Calculated properties

Crystal	Space group	Case	Theory	Remark	G$_{ball}$/W [G₀/nm]	Ballistic conductance per unit area [×10¹⁵ S/m²]	Ratio of ballistic conductance per cross-sectional area to that of the bulk	Conductivity normalised by its bulk value at the same constant τ	Ratio of majority-spin to total ballistic conductance [%]
CoSi	P213	free-standing 0.76 nm thick (111) film, 12 atomic layers, unlike faces with the top one Co-terminated and cut 0.71 Å above the next Si layer, 300 K, current along [10-1]	RPBE on rescaled r2SCAN geometries	not checked against measurements; functionals differ widely on its moments	2.67	0.268	3.55	3.03	51